At the r2SCAN+rVV10 shifted to the HSE06 gap level, C2H6PONSCl2 (#2) shows a direct absorption onset at α = 1 μm⁻¹ of 5.34 eV, a calculated absorption edge offset above E$_g$ of 0.19 eV, a direct absorption onset at α = 10 μm⁻¹ of 5.38 eV, a direct absorption coefficient at 589 nm of 0.00 per μm and an ideal solar cell efficiency for a 0.5 μm thick absorber with direct absorption only of 0.0 %.
At the r2SCAN shifted to the HSE06 gap level, strontium hafnium oxide (P4/mbm, #127) shows a refractive index perpendicular to the c axis at 589 nm of 1.98 and a n (E ∥ c, λ = 589 nm) of 1.99.